Calculations on Rb4K2AsBi (P3m1, No. 156) with r2SCAN+rVV10 (remark: doubtful: it includes the strain energy of another functional's geometry) yield an energy of mixing from K6AsBi and Rb6AsBi in the P-6m2 structure of 12.96 meV/atom.